DFT results

Task: estimate the RPBE on rescaled r²SCAN geometries result for (100) cleavage with S replacing Mo atoms at the fracture plane in cubic Mo (Im$\bar{3}$m) (2.52 S atoms/nm² (1 per 4 primitive surface cells), charge-neutral supercell, cleaved between atomic layers 1.58 Å apart) (remark: not checked against measurements; may be of another magnetic state).
Answer: change in unrelaxed cleavage energy per S atom with respect to the pristine crystal -2.69 eV, maximum traction under rigid separation (estimated at the r2SCAN peak-traction opening) 32.9 GPa and peak traction change Δσ$_{max}$/σ$_{max}$,0 relative to the pure crystal (estimated at the r²SCAN peak opening) -11.3 %

Task: estimate the HSE06 + one-dimensional multiphonon theory result for a copper-on-gallium substitution in hexagonal GaN (total spin moment of 3 μB in the +1 charge state and 2 μB in the 0 charge state) (remark: such values missed their lab check badly, and real capture can be far faster).
Answer: σ$_{p}$(T = 300 K) for direct multiphonon capture of a hole at a defect of charge 0 1e-14 cm², σ$_{p}$(T = 450 K) for direct multiphonon capture of a hole at a defect of charge 0 7.5e-15 cm², C$_{p}$ (300 K, direct multiphonon capture, defect charge q = 0 before capture) 1e-07 cm³/s and thermal activation energy of σ$_{p}$ near 300 K, hole capture by the defect in charge state 0 -0.02 eV

Q: What does rev-vdW-DF2 on r²SCAN+rVV10 geometries give for one Ar atom on free-standing monolayer 1H-MoS2 with two S vacancies, one in each face and as close as they can be (remark: r2SCAN+rVV10 missed its lab check on the few such cases measured)?
A: The physical adsorption energy (negative = energetically favorable) is -0.132 eV.

Task: estimate the HISS result for the complex formed by interstitial lithium and a zirconium-on-silicon substitution in quartz (SiO$_{2}$) (P3$_{2}$21) (total spin moment of 1 μB in the 0 charge state and 0 μB in the -1 charge state) (remark: a lower electronic state was found; such values missed their lab check).
Answer: vertical absorption energy for exciting an electron from the defect at charge -1 to the conduction band 5.63 eV and vertical emission energy for radiative capture of a hole by the defect in charge state -1 3.34 eV

Task: estimate the r²SCAN+rVV10 result for the band of the antisymmetric C-H stretch of CH3 bonded to Ru (2 modes per cell) at the reacting site after the step InMe3 → InMe2* + Me* on Ru(0001) with 0.25 ML of O in hcp hollows, (2×2) (slab model with a cell area of 1.0 nm²) (remark: the product may have lower forms).
Answer: average bond length for the stretching mode 1.098 Å and axial component of the bond's Cartesian interatomic force constant 29.0 eV/Å²

Q: What does r²SCAN + harmonic transition-state theory give for a Si dangling bond (backed by three Si, a centre of the Pb family) near the interface of SiO$_{2}$/Si(001) interface (model 2) (1.1 Å into the Si from interface 1, total charge 0, reaction: Si-H → bare Si + H in a nearby bond) (remark: one path at one site in one model; only H's modes are counted; no tunnelling; the same calculation in HSE06 missed its lab check)?
A: The forward H/D kinetic isotope effect at 125 °C is 2.0, the forward H/D kinetic isotope effect at 400 °C is 1.6, the reverse H/D kinetic isotope effect at 125 °C is 1.8 and the reverse H/D kinetic isotope effect at 400 °C is 1.6.

Q: What does DD-RSH-CAM give for vanadium (V, which isn't a vacancy) on Al's site in Al8SbAs7 (F-43m) (an ordered alloy, on the 16e site with 3 As + 1 Sb neighbours at a mean 2.49 Å) (remark: less sure for a partly filled d or f shell; this method missed its lab check)?
A: The E(-/0) - E$_{VBM}$ is 1.35 eV and the E$_{CBM}$ - E(-/0) is 0.44 eV.

Task: estimate the r2SCAN result for SnS-type Janus monolayer Sn$_{2}$STe having Sn–S atoms on the top face and Sn–Te atoms on the bottom face (relaxed from a polar initial structure) (remark: not checked against measurements).
Answer: E$_{VBM}$ − E$_{vac}$ (top side) -4.440 eV and vacuum-aligned CBM (top-side vacuum reference) -3.300 eV

Task: estimate the r²SCAN with half a core hole result for an O atom (neighbours Zn at 1.95 Å (which has 3 O), Zn at 1.97 Å (4 O), Zn at 2.02 Å (4 O), Zn at 2.02 Å (4 O); 2.99 Å from the defect) at an O vacancy (charge 0; the missing O was bonded to 2 Ga and 1 Zn; nearest metals Ga at 1.5 Å, Ga at 1.5 Å, Zn at 2.1 Å, Zn at 3.0 Å and Zn at 3.4 Å) in amorphous ternary oxide containing gallium and zinc in a mole ratio of 1 to 5 (remark: such values missed their lab check; a learned potential made the glass).
Answer: chemical shift of the O K absorption edge onset vs. the same atom with the defect absent -0.24 eV and E$_{centroid}$(with defect) − E$_{centroid}$(without defect) for the same atom's O K-edge absorption 0.00 eV

Task: estimate the ωB97M-V//ωB97X-D3(BJ) result for the gas-phase dissociation LaCl2(OSiMe3)⁺ → LaCl(OSiMe3) + Cl⁺ (remark: not checked against measurements).
Answer: reaction energy for dissociation at 0 K 9.39 eV

Task: estimate the HSE06 result for a rhenium-on-bismuth substitution in rhombohedral Bi$_{2}$Te$_{3}$ (R$\bar{3}$m) (remark: this method missed its lab check on levels).
Answer: ZPL energy for hole capture by the 0 charge state 0.69 eV, relaxation energy for hole capture in charge state 0 0.08 eV, PL peak position for radiative hole capture by the 0 charge state 0.61 eV and spectral width of the emission at T = 300 K (h⁺ capture, initial q = 0) 0.15 eV

Q: What does r²SCAN+rVV10 give for atomic N adsorbed on fluorinated hexagonal La2O3(0001), with 15.0 F per nm² (coverage of 0.83 nm⁻²) (remark: one of several forms of this termination; the surface is metastable, as it has a lower form; a bond of the surface opens)?
A: The shortest bond from adsorbate N to surface La is 2.50 Å and the shortest bond from adsorbate N to surface O is 1.33 Å.